[GGA-PBEsol] PtRh (No. 59): phonon-limited resistivity at 300 K = 9 μΩ cm
[r2SCAN meta-GGA] PtZnIn (No. 216): phonon-limited resistivity at 300 K = 7 μΩ cm
[GGA-PBEsol] Cu3In (No. 139): phonon-limited resistivity at 300 K = 4 μΩ cm
[GGA-PBEsol] Ta2AgPt5 (No. 123): phonon-limited resistivity at 300 K = 17 μΩ cm
[GGA-PBEsol] W3NbC4 (No. 187): phonon-limited resistivity at 300 K = 22 μΩ cm
[r2SCAN meta-GGA] SrHfPd2 (P4/mmm): phonon-limited resistivity at 300 K = 16 μΩ cm
[GGA-PBEsol] RhPtCu4 (P4/mmm): phonon-limited resistivity at 300 K = 8 μΩ cm
[GGA-PBEsol] AgInGa (No. 46): phonon-limited resistivity at 300 K = 16 μΩ cm
[GGA-PBEsol] Y3MoRu4 (No. 123): phonon-limited resistivity at 300 K = 25 μΩ cm
[GGA-PBEsol] Pt5AgSi (P4/mmm): phonon-limited resistivity at 300 K = 13 μΩ cm
[r2SCAN meta-GGA] MgTiAu2 (No. 194) (remark: doubtful): phonon-limited resistivity at 300 K = 122 μΩ cm
[GGA-PBEsol] ZrAuZn2 (No. 123): phonon-limited resistivity at 300 K = 37 μΩ cm